DFT results

Compound; Case; Theory; Remark; Log10 of the equilibrium fractional coverage by the intact molecule, ignoring reactions (250 °C)
amorphous SiO2 with 4.1 OH nm⁻² after the reaction O-H* + MoOCl4 → O-MoOCl3* + HCl; H2 adsorbed, A = 1.45 nm², P = 10 Pa; transition-state theory on rev-vdW-DF2//r2SCAN+rVV10; "not checked against measurements; one patch of a glass that a learned potential made; the slab has a lower form"; -6.7